Simulation summary

the barium calcium plutonium oxide Ba2CaPuO6 [C2/m, monoclinic] was studied in r2SCAN+U, where its volume equals 16.1 Å³ per atom.

the yttrium platinum gallium silicide YPt2GaSi [P4/nmm, tetragonal] was studied in r2SCAN meta-GGA, where its volume equals 17.7 Å³ per atom.